DFT results

According to r²SCAN+U, the (120) facet of Magnéli phase tetravanadium heptoxide (on: anion) has an energy of adsorption of CH₃ at an anionic site of 0.38 eV.